Calculated properties

We ran r2SCAN+SOC on PtAu2Zn (P4/mmm) and found that its electronic density of states near the Fermi level (within about 0.4 eV) is 0.185 states/eV per atom.